Computed values

When the (010) surface plane of CdZn4Se2Te3 in Cm (film thickness 8.5 Å) is calculated with optB88-vdW, the CBM depth below vacuum is 4.0 eV.

We ran PET-OMat-S (machine-learned potential) on the neutral point defect H_i in Ta2Mo in I4/mmm (Ta-rich case, periodic cell with 27 atoms) and found that its formation enthalpy is -0.3 eV.

When Li2Ag2TiS4 in I-42m is calculated with RS-DDH, the calculated width of the largest electronic gap close to EF is 2.905 eV and the calculated HOMO-LUMO energy gap ΔEHL is 2.905 eV.

We ran DFT-HSE06 on a thin film exposing the (10-10) face of PdAuSb2 (roughly 15 Å in thickness, outermost Sb sites occupied by Bi) and found that its work function Φ is 4.1 eV.

We ran rev-vdW-DF2 on the (100) surface plane of Sr2PbGe2 in Cmmm (film thickness 4.0 Å) (remark: doubtful) and found that its average DOS within approximately ±0.2 eV of the Fermi level is 0.884 states/eV per atom.

When Mg2RuGa in P63/mmc is calculated with DFT-HSE06 (remark: doubtful: it includes the strain energy of another functional's geometry), the ΔHf is -0.2 eV atom⁻¹.

We ran DFT-r2SCAN on the (110) surface plane of Cs2AgIrCl6 in Fm-3m (film thickness 7.1 Å) and found that its calculated band gap Eg is 1.1 eV.

When the (11-20) surface of RaPbTeO6 in P312 (11.0 Å film) is calculated with DFT-HSE06, the valence band maximum below the vacuum level is 8.0 eV.

We ran TASK on the (100) surface of In2Ga3As2Sb3 in Imm2 (8.6 Å film) and found that its CBM depth below vacuum is 3.6 eV.

When a thin film exposing the (110) face of Mg8La (roughly 14 Å in thickness, corresponding to a {100} face of the cubic parent) is calculated with WC, the average DOS within approximately ±0.2 eV of the Fermi level is 0.593 states/eV per atom.

We ran PET-OMat-S (machine-learned potential) on AgGaSTe in I212121 and found that its compression modulus is 44 GPa.

We ran DFT-r2SCAN on the neutral point defect Al_i in LaMn2Al2C in P4/mmm (24 atoms per supercell) (remark: doubtful) and found that its maximum change in position of a host atom is 1.484 Å.